Simulation summary

According to r2SCAN+rVV10, Pbcn-phase HfO2 (clamped to the polar phase's (001) plane at -3% biaxial strain, in its own lowest orientation) has a Hf effective coordination number of 5.8, a mean bond length around Hf of 2.068 Å, an O effective coordination number of 2.9 and a mean bond length around O of 2.068 Å.
At the r2SCAN+rVV10 level, P42/nmc-phase Hf0.5Zr0.5O2 (tetragonal) (clamped to the polar phase's (111) plane at +1% biaxial strain, in its own lowest orientation, one quasi-random Hf16Zr16O64 cell) shows a Hf effective coordination number of 6.5, a mean bond length around Hf of 2.138 Å, a Zr effective coordination number of 6.5, a mean bond length around Zr of 2.152 Å, an O effective coordination number of 3.2 and a mean bond length around O of 2.145 Å.